Crystal; Symmetry; Case; Functional; Remark; Result
orthorhombic C₂CuN₃; Cmcm, no. 63; Sn at the Cu position, 1 in every 6 substituted; DFT-LDA; doubtful; calculated widest gap near the Fermi level 0.786 eV
M'-LuTaO4; P2/c; -; HSE06 hybrid DFT; -; "calculated widest gap near the Fermi level 5.666 eV; calculated gap between filled and empty levels 5.666 eV"